Simulation summary

| formula | symmetry | method | density [g/cm3] | decomposition energy (negative if stable) [meV/atom] | total density of states (TDOS) at EF [per eV per atom] |
|---|---|---|---|---|---|
| NaBeB4 | Cmcm, #63 | rev-vdW-DF2 | 2.20 | 187 | 0.18 |